Compound; Symmetry; Functional; Remark; Mixing energy relative to TaAs and TaP in the I41md structure [meV per atom]
Ta4As3P; C2; DFT-LDA; doubtful: it includes the strain energy of another functional's geometry; 10.29